PBEsol on r2SCAN geometries predicts that an extra Ca atom in organosilicate glass (SiCOH) with one methyl group to three Si (lowest-energy site per supercell, averaged over supercells) (remark: not checked against measurements; the glass is a bond-switching model) has a transition level above valence band (+2/0) of 3.26 eV.
DD-r2SCAN predicts that the point defect V_C in cubic C (space group No. 227) (total magnetization (μB): 1 for q = +1, 0 for q = 0) (remark: the spin is unsure; may be a broken-symmetry spin state) has a transition level above valence band (+1/0) of 0.68 eV and a transition level below conduction band (+1/0) of 4.91 eV.
DD-r2SCAN predicts that the point defect Be_Al in AlN (lowest-energy configuration for each charge state) (remark: not checked against measurements) has a transition level above valence band (0/-1) of 1.54 eV, a pressure coefficient of the transition level's height above the valence band (0/-1) of -13 meV/GPa and a pressure coefficient of the transition level's depth below the conduction band (0/-1) of 57 meV/GPa.
DD-r2SCAN gives As on O's site in monoclinic HfO2 (space group P21/c) (on the O site with 4 Hf neighbours at a mean 2.20 Å, net spin 0 μB at charge +5 and 1 μB at charge +4, in a metastable form at charge +5) (remark: it has rearranged away from the named sites; one charge is never the lowest (negative U); an unsure charge correction) a transition level above valence band (+5/+4) of 1.89 eV and a transition level below conduction band (+5/+4) of 4.69 eV.
HSE06 predicts that W_Hf in free-standing monolayer 1T-HfS2 (remark: such values missed their lab check) has a transition level above valence band (0/-1) of 1.44 eV, a transition level below conduction band (0/-1) of 0.75 eV and a transition level relative to the vacuum level (0/-1) of -5.62 eV.
DD-RSH-CAM gives the point defect W_i in GaAs (remark: a lower state may be missing; spin-orbit coupling matters here, and is left out; less sure for a partly filled d or f shell; a charge may not be stable; this method missed its lab check) a transition level above valence band (+3/+2) of 0.07 eV and a transition level below conduction band (+3/+2) of 1.50 eV.
r2SCAN gives P on Si's site next to interstitial O in 4H-SiC (space group P63mc) (in its lowest form at each charge) (remark: not checked against measurements) a transition level above valence band (+1/-1) of 1.82 eV, a pressure coefficient of the transition level's height above the valence band (+1/-1) of 0 meV/GPa and a pressure coefficient of the transition level's depth below the conduction band (+1/-1) of 2 meV/GPa.
r2SCAN with HSE06 band edges predicts that the point defect Cu_i in monoclinic HfZrO4 (space group No. 4) (chemically ordered alloy) (remark: a lower state may be missing; less sure for a partly filled d or f shell; the carriers may be the host's own; the host's gap may be too narrow) has a transition level above valence band (+3/+2) of 0.77 eV, a transition level below conduction band (+3/+2) of 4.94 eV, a transition level above valence band (+2/+1) of 2.06 eV, a transition level below conduction band (+2/+1) of 3.65 eV, a transition level above valence band (+1/-1) of 4.48 eV and a transition level below conduction band (+1/-1) of 1.23 eV.
HSE06 gives interstitial W in BN (space group F-43m) (remark: a lower state may be missing; not converged with the cell's size; spin-orbit coupling matters here, and is left out; less sure for a partly filled d or f shell; the host's gap may be too narrow; this method missed its lab check) a transition level above valence band (0/-2) of 5.44 eV and a transition level below conduction band (0/-2) of 0.35 eV.
HISS predicts that the point defect Au_Ga in GaN (total magnetization (μB): 1 for q = -1, 0 for q = -2) (remark: this method missed its lab check) has a transition level above valence band (-1/-2) of 2.59 eV and a transition level below conduction band (-1/-2) of 1.46 eV.
HSE06 predicts that the point defect Mo_i in B-Nb2O5 (remark: a lower state may be missing; less sure for a partly filled d or f shell; the host's gap is unsure; this method missed its lab check) has a transition level above valence band (+3/+1) of 3.20 eV, a transition level below conduction band (+3/+1) of 0.97 eV, a transition level above valence band (+1/0) of 3.54 eV and a transition level below conduction band (+1/0) of 0.63 eV.
r2SCAN predicts that interstitial oxygen in amorphous indium gallium zinc oxide (In:Ga:Zn = 1:3:2) (site with a peroxide configuration at q = 0, O–Ga = 1.87 Å and O–Zn = 2.06, 2.44 Å on one O, O–Zn = 1.94, 1.99 Å on the other) (remark: a learned potential made the glass; not checked against measurements, and a related check on crystals missed; one site in one model) has a transition level above valence band (0/-2) of 0.80 eV.